DFT results

According to r²SCAN, C2HfPb2Zr3 in P3m1 has a states at Fermi level with spin-orbit coupling of 0.40 per eV per atom.
At the r²SCAN+U level, RbCaVF6 in Imma shows a magnetic moment of 0.22 μB/atom.